First-principles data

| crystal | symmetry | functional | remark | formation energy from the elements [eV per atom] | observed |
|---|---|---|---|---|---|
| Cs2YSbTe4 | P2/m | rSCAN | doubtful: it includes the strain energy of another functional's geometry | -1.11 | - |
| ordered Cs0.5K0.5NbO3 | R3m | MACE-MPA-0 (machine-learned potential) | - | -2.49 | - |
| In3P2As | Pmn21 | DFT-r2SCAN | - | -0.37 | - |
| intermetallic PdZnIn4 | P4/mmm | N12 | - | -0.12 | - |
| PbHgTeSe | Cm | DFT (LDA) | doubtful: it relaxed to a cell whose proportions differ from the given one's by over 8% | -0.19 | - |
| W3Mo3SnGe | R3 | r²SCAN+SOC | - | 0.14 | - |
| cadmium mercury zinc telluride CdHg2Zn3Te6 | P3m1 | DFT-PBEsol | - | -0.29 | - |
| Ta3ZrTi2N6 | P4/mmm | PET-OMat-S (machine-learned potential) | - | -1.36 | - |
| In3Al3As2Sb4 | P3m1 | MS0 | - | -0.23 | - |
| intermetallic LaCuIn3 | I4mm | MS-PBEl | doubtful: it includes the strain energy of another functional's geometry | -0.45 | - |
| Ru2IrCuAl2 | F222 | PET-OMAD-S (machine-learned potential) | - | -0.13 | - |
| WMoPt2 | Pmm2 | DFT-r2SCAN | - | -0.30 | - |
| Al3B2P3N2 | R3m | DFT-r2SCAN | - | -0.27 | - |
| intermetallic SrCaLa2Pt | P4/mmm | SG4 | - | -0.36 | - |
| PbSi6C2Ge5 | R3m | DFT-r2SCAN | - | 0.32 | - |
| intermetallic Ti2TaIr | P42/mmc | vdW-DF-cx | doubtful: it includes the strain energy of another functional's geometry | -0.57 | - |
| Si4As7N | R3 | DFT-PBEsol | - | 0.05 | - |
| MgPb2S2Se | Immm | SevenNet-l3i5 (machine-learned potential) | - | -0.77 | - |
| ordered Mg0.25Cd0.5Hg0.25S | Pm | PET-MAD-S 1.6 (machine-learned potential) | - | -0.89 | - |
| intermetallic Zr4W | I4/m | DFT-r2SCAN | - | 0.08 | - |
| HfPd3Zn2 | P4/mmm | DFT-r2SCAN | - | -0.61 | - |
| scandium vanadium boride ScV2B6 | P6/mmm | LAK | - | -0.79 | - |
| InHBr2 | P63/mmc | MS-PBEl | doubtful: it includes the strain energy of another functional's geometry | -0.11 | - |
| strontium phosphide SrP3 | C2/m | DFT (LDA) | doubtful: it includes the strain energy of another functional's geometry | -0.69 | - |
| ScCoRhSi2 | I-4m2 | DFT-r2SCAN | - | -0.89 | - |
| intermetallic Ru3PtNi2 | P3m1 | BEEF-vdW | - | 0.05 | - |
| yttrium silicide Y2Si | I4/mcm | optB86b-vdW | doubtful: it includes the strain energy of another functional's geometry | -0.54 | - |
| intermetallic TaTiNbAu | P4mm | DFT-HSE06 | - | -0.14 | - |
| lithium magnesium mercury arsenide LiMgHgAs | F-43m | RPA@r²SCAN | - | -0.41 | - |
| Al5N2PSbAs | Cm | PET-MAD-S 1.6 (machine-learned potential) | - | -0.59 | - |
| Co2Si (dicobalt silicide) | P-62m | revTPSS | doubtful: it includes the strain energy of another functional's geometry | -0.41 | Co2Si (Co2Si type, orthorhombic, Pnma): formation enthalpy -27.6 kcal/mol, or -0.399 eV/atom |
| calcium magnesium sulfide CaMg2S3 | Immm | PET-MAD-S 1.6 (machine-learned potential) | - | -1.94 | - |